Calculated properties

orthorhombic potassium thiocyanate (Pbcm) | hybrid DFT (HSE06) | calculated band gap 5.34 eV